Simulation summary

Compound & Symmetry & Case & Method & Near-Fermi-level density of states (DOS, window half-width ≈ 0.2 eV) [states/eV per atom] \\
\hline
Pt6Cu5Sb(001) & Immm & 17.8 Å thin film & DFT (r2SCAN) & 0.441 \\